Calculated properties

PBE gives cubic CdS in No. 216 ((001) biaxial strain, ε = +2%) (remark: doubtful) a mean clamped-ion dielectric constant of 6.292 and a long-wavelength index of refraction (isotropic average) of 2.508. When unstrained CdS (hawleyite, F-43m) is measured, the refractive index is 2.5 (at 589 nm). When unstrained CdS (zincblende, F-43m) is measured, the electronic permittivity is 5.27.